Computed values

TiAu2Sn (space group #123), neutral Ti antisite on the Sn site (Ti_Sn), supercell size: 32 atoms, reference: pure elements | OFR2 (remark: doubtful: it includes the strain energy of another functional's geometry) | formation energy: -0.2 eV
YbPdBi (space group #216) | MS-PBEl | density of states within about 0.4 eV of the Fermi level: 0.683 states/eV per atom
Cd4S3Se (space group P-4m2), neutral S vacancy (site 2 of 2), 32-atom cell | DFT-LDA | calculated widest gap near the Fermi level: 1.327 eV | calculated gap between filled and empty levels: 1.327 eV
Sr2PdZn3Ga4 (space group #21), Sn substitutional on Zn (Sn_Zn) (5-fold site), on 1 of 9 sublattice sites | AM05 | density of states within about 0.4 eV of the Fermi level: 0.426 states/eV per atom
Rb3BAs2 (space group C2/c), (110) surface, 13.0 Å film | r2SCAN meta-GGA | electron affinity: 1.2 eV
Fe2PtNi (space group #119), (100) slab, 7.3-Å-thick slab | HSEsol | magnetic moment: 1.9 μB/atom
4Hb-tantalum diselenide, Si substitutional on Se (Si_Se) (site 1 of 2), on 1 of 24 sublattice sites | SCAN+rVV10 | density of states within about 0.4 eV of the Fermi level: 0.511 states/eV per atom
SrCrMn2F8 (space group #65) | HSE06 hybrid DFT (remark: not the ground state) | calculated band gap: 2.9 eV
Fe7Ni3 (space group C2/m) | DFT (PBEsol) | magnetic moment: 1.7 μB/atom [expt.: Fe0.7Ni0.3 (alloy, fcc, Fm-3m): saturation moment per atom 1.16 μB (powder, 5 K, 5 μm single-crystal particles, magnetization curve extrapolation)]
In4As3PS4 (space group #8) | DFT (PBEsol) | formation energy: -0.3 eV/atom
molybdenum(VI) oxide (MoO3) (space group #52), neutral interstitial F atom (F_i), calculated in a cell of 32 atoms | DFT (PBEsol) (remark: doubtful) | net spin moment of the cell: 0.323 μB | largest spin moment on one atom: 0.037 μB
La4RhAg3 (space group #25) | r2SCAN meta-GGA | volume: 28 Å³/atom
hcp Ru (space group P63/mmc), Zn substituting for Ru, 1 in 36 | optPBE-vdW | density of states within about 0.4 eV of the Fermi level: 0.848 states/eV per atom
PbCd3Se3S (space group Cm) | PET-MAD-S 1.6 (machine-learned potential) | shear modulus (Hill average): 10.91 GPa | Young's modulus (Hill average): 29.45 GPa | highest zone-centre vibration of the computed cell: 284.8 cm⁻¹ | energy of mixing from PbCd3S4 and PbCd3Se4 in the Cm structure: -1.890 meV/atom | Poisson's ratio (Hill average): 0.350 | longitudinal speed of sound in a polycrystal: 2.838 km/s
Sc3UCu8Si8 (space group #107) | DFT (PBEsol) | volume: 15 Å³/atom
Mg6S5Se (space group C2/m), Te substituting for Se, 1 in 6 | r2SCAN meta-GGA | substitution energy: 1.6 eV
LaYAgCu (space group P4mm), Cd substituting for Cu, 1 in 8 | vdW-DF2 (remark: doubtful: it includes the strain energy of another functional's geometry) | substitution energy: 0.2 eV
CaMgScIn (space group #216), Hf substitutional on Sc (Hf_Sc), on 1 of 8 sublattice sites | r2SCAN+rVV10 | substitution energy: 1.2 eV
PtRh3Al4 (space group #229) | HSE06 hybrid DFT (remark: doubtful: it includes the strain energy of another functional's geometry) | formation energy: -1.3 eV/atom
GaAlSe3 (space group #12) | r2SCAN+D3(BJ) | hole mass (harmonic mean over directions): 1.204 m_e
Y5Ir3 (space group #9), Lu substitutional on Y (Lu_Y) (5-fold site), on 1 of 20 sublattice sites | SOGGA11 | density of states within about 0.4 eV of the Fermi level: 0.699 states/eV per atom
TlAsSe3 (space group #4), neutral Se antisite on the As site (Se_As), supercell size: 40 atoms, reference: pure elements | PET-OMAD-S (machine-learned potential) | formation energy: 0.8 eV
KNa2VO4 (space group I-42m), (100) surface, 14.3 Å film | HSE06 hybrid DFT | ionization potential: 7.1 eV
Na3NiF6 (space group P21/c) | PBE0 | calculated widest gap near the Fermi level: 4.069 eV | calculated gap between filled and empty levels: 4.069 eV | largest spin moment on one atom: 0.864 μB